First-principles data

AM05 run on Ti₄C₂SbP [P-6m2] finished: DOS near EF (about ±0.4 eV) = 0.509 states/eV per atom
r²SCAN+rVV10 run on Ti3Ni4 [R-3], Pt substituting for Ti, 1 in 12 finished: DOS near EF (about ±0.4 eV) = 0.751 states/eV per atom
PBEsol run on SrMg₈Zn₄ [I4/mmm] finished: DOS near EF (about ±0.4 eV) = 0.404 states/eV per atom
MS-PBEl run on Hf₆RuAl₂ [P-62m], neutral ruthenium-on-hafnium antisite (13-fold site), calculated in a cell of 27 atoms finished: DOS near EF (about ±0.4 eV) = 0.884 states/eV per atom
r2SCAN run on Ta₂WMoN₄ [P2/m] finished: DOS near EF (about ±0.4 eV) = 0.381 states/eV per atom
revTPSS run on La₂Pt₄GaAl₃ [P-4m2], neutral hydrogen interstitial, calculated in a cell of 40 atoms finished: DOS near EF (about ±0.4 eV) = 0.666 states/eV per atom
HISS run on TaIrRhZn [I-4m2] finished: DOS near EF (about ±0.4 eV) = 0.212 states/eV per atom
r2SCAN run on Co₃Ag₃Cu [R3m], gold dopant on a silver site (site 2 of 3), with 8.33% gold finished: DOS near EF (about ±0.4 eV) = 0.602 states/eV per atom, near-EF spin polarization = -56.69 %, net spin magnetization integrated over the cell = 22.48 μB, largest local magnetic moment (spin contribution) = 2.004 μB
LDA run on HfCu₂Al [P6₃/mmc], neutral missing copper atom, calculated in a cell of 32 atoms finished: DOS near EF (about ±0.4 eV) = 0.412 states/eV per atom
PBEsol run on ZrTi₂Al₅ [C2/m], neutral aluminum-on-titanium antisite, calculated in a cell of 32 atoms (remark: doubtful: it relaxed to a cell whose proportions differ from the given one's by over 8%) finished: DOS near EF (about ±0.4 eV) = 0.479 states/eV per atom
PBEsol run on Ca₂Cu₇Al₃ [P2/m], mercury dopant on an aluminum site (next to 2 Al and 6 Cu), 1/6 substitution finished: DOS near EF (about ±0.4 eV) = 0.439 states/eV per atom
r2SCAN run on HfFe₄Pt [F-43m], titanium dopant on a hafnium site, 1/4 substitution (remark: doubtful) finished: DOS near EF (about ±0.4 eV) = 0.711 states/eV per atom, near-EF spin polarization = -54.22 %, net spin magnetization integrated over the cell = 38.26 μB, largest local magnetic moment (spin contribution) = 2.590 μB
OFR2 run on Lu2Cr2CSi2 [Fmmm] finished: DOS near EF (about ±0.4 eV) = 0.727 states/eV per atom
PBEsol run on Ca₂Au₃Zn₆ [P31m] finished: DOS near EF (about ±0.4 eV) = 0.402 states/eV per atom
HSE06 run on Au₈Ag₃In₂ [Cmmm] (remark: doubtful) finished: DOS near EF (about ±0.4 eV) = 0.277 states/eV per atom
r2SCAN run on Zr₇CN₆ [C2/m] finished: DOS near EF (about ±0.4 eV) = 0.307 states/eV per atom
BEEF-vdW run on Ti3HfCN3 [Pm-3m] finished: DOS near EF (about ±0.4 eV) = 0.392 states/eV per atom
HSE06 run on YSi₃ [I4/mmm], nickel dopant on a silicon site (site 2 of 2), 1/24 substitution finished: DOS near EF (about ±0.4 eV) = 0.294 states/eV per atom
PBEsol run on CoNi₇ [P-6m2], copper dopant on a nickel site (site 1 of 3), 1/21 substitution finished: DOS near EF (about ±0.4 eV) = 1.444 states/eV per atom, near-EF spin polarization = -69.98 %, net spin magnetization integrated over the cell = 18 μB, largest local magnetic moment (spin contribution) = 1.795 μB
optPBE-vdW run on Ga₄NAs₃ [Amm2] finished: DOS near EF (about ±0.4 eV) = 0.140 states/eV per atom
BEEF-vdW run on Heusler MnCo₂Ge, antimony dopant on a manganese site, 1/8 substitution finished: DOS near EF (about ±0.4 eV) = 0.355 states/eV per atom, near-EF spin polarization = 60.98 %, net spin magnetization integrated over the cell = 38.01 μB, largest local magnetic moment (spin contribution) = 3.165 μB
WC run on Nb₅Cu₄Si₄ [I4/m] finished: DOS near EF (about ±0.4 eV) = 0.342 states/eV per atom
LDA (VWN) run on Pt6Ge3Si [C2/m] finished: DOS near EF (about ±0.4 eV) = 0.365 states/eV per atom
PBEsol run on TiNi4Cu [F-43m], Fe substituting for Cu, 1 in 4 finished: DOS near EF (about ±0.4 eV) = 0.887 states/eV per atom, near-EF spin polarization = -21.74 %, net spin magnetization integrated over the cell = 3.65 μB, largest local magnetic moment (spin contribution) = 2.822 μB